Computed values

With PET-OMat-S (machine-learned potential), we obtain for Nb at the Ti position (NbTi) (next to 6 Ge) in Ge2 Si1 Ti3 (P6_3/mmc, No. 194) (1/18 substitution) an energy of substitution of 0.50 eV.
Calculations on the Nb5 Ta2(10-11) surface (R-3m, No. 166) (film 7.9 angstroms in thickness) with HSE06 (remark: doubtful: it includes the strain energy of another functional's geometry) yield a γ_surf of 2.66 J/m^2.